| formula | symmetry | method | remark | energy of mixing ΔE_mix (reference states: Ti2Cr2N3 and Ti2Ta2N3, both in space group I4/mmm) [meV/atom] |
|---|---|---|---|---|
| Ti2TaCrN3 | C2/m | SCAN+rVV10 | doubtful: it includes the strain energy of another functional's geometry | -38.59 |